Simulation summary

formula  system  theory  remark  result
bare α-Al2O3(0001)  surface O atom (bonded to 5 Al; 2.2 Å below the adsorbate-free surface's top heavy atom; one of 2 alike) beside reacted SiH2 (split into Si (on O) and 2 × H (on Al)), coverage 0.73 per nm²  r2SCAN ΔSCF on r2SCAN+rVV10 geometries  its lab check passed, but had no case like this; other products may be lower  E_B(O 1s) (adsorbate-free surface E_vac = 0, calibrated to one experimental line) 535.71 eV; O 1s core-level shift with respect to the substrate line 0.37 eV; initial-state contribution to the substrate-referenced oxygen 1s binding-energy shift 0.41 eV; final-state contribution to the O 1s core-level shift relative to the substrate peak -0.04 eV
HfO₂(-111) (monoclinic, clean surface)  surface O atom (bonded to 3 Hf, and to Hf of the adsorbate; 0.4 Å below the adsorbate-free surface's top heavy atom; one of 2 alike) beside the adsorbed product of the step HfCp(NMe2)3 → Hf(C5H5)(NMe2)2* + NMe2*, 0.76 nm⁻² coverage  r2SCAN ΔSCF on r2SCAN+rVV10 geometries  its lab check passed, but had no case like this; the product may have lower forms  E_B(O 1s) (adsorbate-free surface E_vac = 0, calibrated to one experimental line) 535.48 eV; O 1s core-level shift with respect to the substrate line -0.01 eV; initial-state contribution to the substrate-referenced oxygen 1s binding-energy shift 0.10 eV; final-state contribution to the O 1s core-level shift relative to the substrate peak -0.11 eV
Ru(0001), with a full layer of H in fcc hollows  O atom (in H2O2; bonded to H and O; donating an H bond to O) of reacted O3 (split into H2O2 (with H2 from the slab, on Ru) and O (on Ru)), coverage 0.99 per nm²  PBEsol ΔSCF on r2SCAN+rVV10 geometries  other products may be lower  oxygen 1s electron binding energy below the Fermi level after calibration against a single experimental peak 531.71 eV
OH-terminated amorphous InGaZnO₄ (6.9 OH nm⁻²)  surface O atom (bonded to Mo of the adsorbate; 1.9 Å above the adsorbate-free surface's top heavy atom) beside reacted MoF6 (turned into F6MoO (with O from the slab, on In and Zn)), 0.86 nm⁻² coverage  r2SCAN ΔSCF on r2SCAN+rVV10 geometries  its lab check passed, but had no case like this; one small patch, and a learned potential made the glass; the surface is metastable, as it has a lower form; other products may be lower; less sure, as electrons probably drifted into a level that the hole pulls down  E_B(O 1s) (adsorbate-free surface E_vac = 0, calibrated to one experimental line) 536.88 eV; O 1s core-level shift with respect to the substrate line 2.33 eV; final-state contribution to the O 1s core-level shift relative to the substrate peak 0.13 eV